Calculated properties

crystal; space group; system; method; remark; result
MgGa₅O₈; F4̄3m; -; MACE-MPA-0 (machine-learned potential); -; "arithmetic mean of the Voigt and Reuss shear moduli 66.52 GPa; modulus of elasticity (Hill average) 172.5 GPa; C11 196.1 GPa; C12 113.6 GPa; C44 91.64 GPa; Hill-averaged Poisson ratio 0.296"
Mg₂BeTe₃; Cc; -; hybrid DFT (HSE06); -; computed lowest direct bandgap 3.350 eV
Pb₄CdSTe₄; R3m; -; DFT (LDA); -; volume 29.3 Å³ per atom
LaAg₄Si₂; I4/mmm; -; PET-OMat-S (machine-learned potential); without LO-TO splitting; highest-frequency Γ mode without LO–TO splitting 189 1/cm
V₂CoC; R3m; -; r²SCAN-L; -; volume 10.9 Å³ per atom
YBiOS₂; Ima2; -; r²SCAN+D3(BJ); -; conduction-band effective mass 0.26 m₀
Au₂Al₂S₃Se; C2; lattice fixed to that of Ag₂Al₂S₃Se; DFT (r2SCAN); without LO-TO splitting; highest-frequency Γ mode without LO–TO splitting 420 1/cm
YCuZnAl; R3m; on the lattice of CaCuZnAl; DFT (r2SCAN); -; resistivity ρ at 300 K 26.3 micro-ohm cm
TaNi6Tl; P4/mmm; -; BEEF-vdW; -; formation energy -0.10 eV/atom
Rb₂VMnF₆; Fm3̄m; -; hybrid DFT (HSE06); without LO-TO splitting; highest-frequency Γ mode without LO–TO splitting 491 1/cm
K₂HfH₆; P6̄2m; +1% biaxial strain parallel to (0001); DFT (PBEsol); without LO-TO splitting; highest-frequency Γ mode without LO–TO splitting 1390 1/cm
L21 ZrRu₂Sn; -; -; PET-OMAD-S (machine-learned potential); -; bulk elastic modulus 197 GPa
Al₃P₂As; P3m1; -; DFT (PBEsol); -; "shear sound speed (polycrystalline) 3.928 km s⁻¹; Debye temperature from elastic constants 470.2 K"
AuIn₂Sn; I4̄m2; -; hybrid DFT (HSE06); -; computed band gap Eg 0.00 eV
ordered Na₀.₅Li₀.₅O; P6₃/mmc; -; DFT (PBEsol); -; Debye temperature from elastic constants 610.2 K
NiCuTe; F4̄3m; at a pressure of 5 GPa; DFT (LDA); without LO-TO splitting; highest-frequency Γ mode without LO–TO splitting 250 1/cm